Simulation summary

compound & system & method & remark & infrared intensity (per cell, field normal to the surface) [km/mol] \\
\hline
bare silicon (001) surface with a 2×1 reconstruction & band of the Ge-H stretch of GeH bonded to three Si (one mode per cell) at the reacting site after the step NH3(g) → NH2* + H* (at neighbouring atoms of two dimers in one row (bare Ge and bare Ge)), 2.4 nm² cell & PBEsol & not checked against measurements; the product may have lower forms & 13 \\
(101) surface of α-cristobalite SiO2 with 4.9 Q³ silanols/nm² & band of the Si-O stretch of O bonded to Hf and Si (mixed with the Hf-O stretch of O bonded to Hf and Si; one mode per cell) at the reacting site before the step Hf-O-H* + GaMe3 → Hf-O-GaMe2* + CH4 (earlier: HfCl4 binds at O-H and loses Cl as HCl, then H2O replaces the grafted group's Cl with OH, releasing HCl (three times)), 1.6 nm² cell & rev-vdW-DF2 & not checked against measurements & 360 \\
β-Si3N4(0001) surface terminated with 6.0 NH2 and 6.0 NH per nm² & band of the antisymmetric Si-N stretch of NH bonded to two Si (one mode per cell) at the reacting site after the step Mo(CO)6 → Mo(CO)5* + CO, 1.5 nm² cell & rev-vdW-DF2 & not checked against measurements; the product may have lower forms; less sure, as it couples to atoms that were held & 1.5 \\
clean Ru(0001) & band of the skeletal bend at C bonded to O and Ru (mixed with the skeletal bend at Ru bonded to C and 9 Ru; 2 modes per cell) at the reacting site after the step CoCp(CO)2 → Co(C5H5)(CO)* + CO*, 1.0 nm² cell & rev-vdW-DF2 & not checked against measurements; the product may have lower forms & 0.0 \\